DFT results

1. orthorhombic V3SiC (space group Pnma, #62): r²SCAN unit cell dimension a 6.780 Å, b-axis length 3.014 Å, unit cell dimension c 11.14 Å